{"formula": "ordered In0.25Ga0.25Al0.5N", "sg": "P-42c, #112", "case": "Ge incorporated on the In sublattice (GeIn), on 1 of 4 sublattice sites", "xc": "PBEsol+D3(BJ)", "remark": "doubtful: it includes the strain energy of another functional's geometry", "energy of substitution [eV]": 0.85}
{"formula": "InAg3Mg2", "sg": "Cmmm, #65", "case": "(010)-oriented surface, 20.8 Å thick film", "xc": "DFT (PBEsol)", "N(E) within ~0.2 eV of EF [states/eV per atom]": 0.289}
{"formula": "Al3CuNi3Pt", "sg": "P4mm, #99", "xc": "DFT-LDA", "N(E) within ~0.4 eV of EF [states/eV per atom]": 0.420}
{"formula": "SrNaAs", "sg": "F-43m, #216", "case": "(110)-oriented surface, 7.6 Å thick film", "xc": "optB88-vdW", "computed energy band gap [eV]": 0.57}